{"formula": "Hf7Nb12Mo2W7C21", "sg": "P1", "case": "close pair", "xc": "DFT-HSE06", "density of electronic states g(E) within roughly 0.4 eV on either side of the Fermi level [states/eV per atom]": 0.196}
{"formula": "MnPt8", "sg": "I4/mmm", "xc": "DFT-PBEsol", "density of electronic states g(E) within roughly 0.4 eV on either side of the Fermi level [states/eV per atom]": 1.158, "spin polarisation near the Fermi level [%]": 23.69, "largest single-site spin moment (m_max) [μB]": 3.617}
{"formula": "Ca5Cu2Cd", "sg": "Fmmm", "xc": "DFT-PBEsol", "density of electronic states g(E) within roughly 0.4 eV on either side of the Fermi level [states/eV per atom]": 0.703}
{"formula": "ZrNi2Si2", "sg": "P4/nmm", "case": "Hf atom occupying a Zr lattice site (Hf_Zr), 1 in 8", "xc": "DFT-r2SCAN", "density of electronic states g(E) within roughly 0.4 eV on either side of the Fermi level [states/eV per atom]": 0.449}
{"formula": "V2MoRu3", "sg": "P4/mmm", "xc": "DFT-r2SCAN", "density of electronic states g(E) within roughly 0.4 eV on either side of the Fermi level [states/eV per atom]": 1.034}
{"formula": "Sc3In2Al", "sg": "P4/mmm", "case": "Cd atom occupying an In lattice site (Cd_In), 1 in 8", "xc": "DFT-r2SCAN", "density of electronic states g(E) within roughly 0.4 eV on either side of the Fermi level [states/eV per atom]": 0.747}
{"formula": "Hf3TiV2Ta4C10", "sg": "Pm", "xc": "DFT-r2SCAN", "density of electronic states g(E) within roughly 0.4 eV on either side of the Fermi level [states/eV per atom]": 0.303, "enthalpy of mixing ΔH_mix from the R3m end members Ti2VTa2C5 and Hf2VTa2C5 [meV/atom]": 5.277}
{"formula": "Hf3ZrGaSi", "sg": "C2", "xc": "HISS", "density of electronic states g(E) within roughly 0.4 eV on either side of the Fermi level [states/eV per atom]": 0.493, "enthalpy of mixing ΔH_mix from the I422 end members Zr4GaSi and Hf4GaSi [meV/atom]": 0.921}
{"formula": "Ta2Nb3C2N3", "sg": "P3m1", "case": "Se atom occupying a C lattice site (Se_C) (next to 6 Ta), 1 in 8", "xc": "HSE12s", "density of electronic states g(E) within roughly 0.4 eV on either side of the Fermi level [states/eV per atom]": 0.327}
{"formula": "Cu2Sb2S5", "case": "Sn atom occupying a Sb lattice site (Sn_Sb) in a sheet, 1 in 8", "xc": "HISS+SOC", "remark": "doubtful: the cells may differ in a second way, such as a distortion that only some of them made, so their differences needn't come from the stated change", "density of electronic states g(E) within roughly 0.4 eV on either side of the Fermi level [states/eV per atom]": 0.325}
{"formula": "ScIn2S4", "sg": "Imma", "case": "neutral Sc-on-In antisite (4-fold site), 28-atom cell", "xc": "optB86b-vdW", "density of electronic states g(E) within roughly 0.4 eV on either side of the Fermi level [states/eV per atom]": 0.399}
{"formula": "Ti2Nb2Ge7Si", "sg": "C2", "case": "neutral Nb vacancy defect (v_Nb) (next to 8 Ge and 2 Si), 24-atom cell", "xc": "DFT-r2SCAN", "density of electronic states g(E) within roughly 0.4 eV on either side of the Fermi level [states/eV per atom]": 0.350}
{"formula": "CaLa2Pd2", "sg": "P4/mbm", "case": "neutral Ca vacancy defect (v_Ca), 30-atom cell", "xc": "r2SCAN+SOC", "density of electronic states g(E) within roughly 0.4 eV on either side of the Fermi level [states/eV per atom]": 0.812}
{"formula": "Ta5Cu", "sg": "P-1", "xc": "MS-B86bl", "density of electronic states g(E) within roughly 0.4 eV on either side of the Fermi level [states/eV per atom]": 0.846}
{"formula": "Mg4Pt5Cu", "sg": "P4/mmm", "case": "neutral Mg vacancy defect (v_Mg) (site 1 of 2), 40-atom cell", "xc": "DFT-PBEsol", "remark": "doubtful", "density of electronic states g(E) within roughly 0.4 eV on either side of the Fermi level [states/eV per atom]": 0.305}
{"formula": "AlB2-type MgB2", "sg": "P6/mmm", "xc": "DFT (LDA)", "density of electronic states g(E) within roughly 0.4 eV on either side of the Fermi level [states/eV per atom]": 0.230}
{"formula": "Cu3AsSe4", "sg": "P-43m", "case": "P atom occupying a Se lattice site (P_Se), 6.25% P", "xc": "DFT-PBEsol", "density of electronic states g(E) within roughly 0.4 eV on either side of the Fermi level [states/eV per atom]": 0.474}
{"formula": "V5BGe3", "sg": "P63/mcm", "xc": "MGGAC", "density of electronic states g(E) within roughly 0.4 eV on either side of the Fermi level [states/eV per atom]": 0.678}
{"formula": "Sr2AgGa3", "sg": "Fmmm", "case": "Si atom occupying a Ga lattice site (Si_Ga) (site 1 of 2), 1 in 18", "xc": "DFT-r2SCAN", "density of electronic states g(E) within roughly 0.4 eV on either side of the Fermi level [states/eV per atom]": 0.521}
{"formula": "YCuP", "sg": "I41md", "case": "Ca atom occupying an Y lattice site (Ca_Y), 1 in 10", "xc": "DFT-r2SCAN", "density of electronic states g(E) within roughly 0.4 eV on either side of the Fermi level [states/eV per atom]": 0.372}
{"formula": "Pd2Cu", "sg": "I4/mmm", "case": "Ag atom occupying a Cu lattice site (Ag_Cu), 1 in 9", "xc": "DFT (LDA)", "remark": "doubtful", "density of electronic states g(E) within roughly 0.4 eV on either side of the Fermi level [states/eV per atom]": 1.165}
{"formula": "LaZn2Al2", "sg": "I4/mmm", "case": "neutral La interstitial, 25-atom cell", "xc": "DFT (LDA)", "density of electronic states g(E) within roughly 0.4 eV on either side of the Fermi level [states/eV per atom]": 0.368}
{"formula": "YSc2Ti3Pt3", "sg": "Amm2", "xc": "rVV10+SOC", "density of electronic states g(E) within roughly 0.4 eV on either side of the Fermi level [states/eV per atom]": 1.071, "enthalpy of mixing ΔH_mix from the P-62m end members ScTiPt and YTiPt [meV/atom]": 4.103}
{"formula": "MnCo2Si", "sg": "P4/mmm", "xc": "r2SCAN+rVV10", "density of electronic states g(E) within roughly 0.4 eV on either side of the Fermi level [states/eV per atom]": 0.310, "spin polarisation near the Fermi level [%]": 90.28, "largest single-site spin moment (m_max) [μB]": 3.148, "experiment": "MnCo2Si (Heusler, Fm-3m): ordered moment 3.57 μB (for Mn)"}